First-principles data

With HSE06 hybrid DFT, we obtain for the F_O-F_O associate in hafnia (HfO2) in Pca2_1 (most favourable atomic arrangement for each defect charge) (remark: not checked against measurements) a lowest eigenvalue of the elastic dipole tensor in charge state 0 (positive for lattice expansion) of -0.8 eV, a median of the three elastic dipole tensor eigenvalues for the defect with charge 0 (positive when the crystal tends to expand) of 3.0 eV and a P_1 in the 0 charge state (elastic dipole principal values ordered P_1 ≥ P_2 ≥ P_3, positive for dilatation of the crystal) of 7.1 eV.